r²SCAN run on WNb₃Se₈ in Cmmm, at a pressure of 6 GPa finished: density of states within about 0.4 eV of the Fermi energy = 0.581 states/eV per atom
GGA-PBEsol run on HfTa2C3 in P2/m finished: density of states within about 0.4 eV of the Fermi energy = 0.279 states/eV per atom
GGA-PBEsol run on Al₉NbTa₂ in Fmmm, uniaxially strained by -0.8% along [001] finished: density of states within about 0.4 eV of the Fermi energy = 0.181 states/eV per atom, ΔE vs. the undeformed cell = 0.977 meV atom⁻¹, σ_uniaxial (tensile > 0) = -2.519 GPa
GGA-PBE run on Pt₃ZrSe₈ in C2/m, uniaxially strained by +3% along [001] finished: density of states within about 0.4 eV of the Fermi energy = 0.264 states/eV per atom
vdW-DF-cx run on W₃NbO₈ in Cmmm, +4.5% strain along [001], no Poisson relaxation (remark: doubtful: the cells may differ in a second way, such as a distortion that only some of them made, so their differences needn't come from the stated change) finished: density of states within about 0.4 eV of the Fermi energy = 0.414 states/eV per atom
GGA-PBEsol run on Mo₂WN₃ in P6̄m2, -3% strain along [0001], no Poisson relaxation finished: density of states within about 0.4 eV of the Fermi energy = 0.420 states/eV per atom, σ_uniaxial (tensile > 0) = -27.21 GPa
r²SCAN run on Sn₂HfSr₃S₉ in Cmmm (remark: doubtful) finished: density of states within about 0.4 eV of the Fermi energy = 0.184 states/eV per atom
GGA-PBEsol run on C14 Mn₂Ti, +2.4% (0001) biaxial strain finished: density of states within about 0.4 eV of the Fermi energy = 1.365 states/eV per atom, spin polarization near EF = 11.83 %, largest atomic spin magnetic moment = 0.454 μB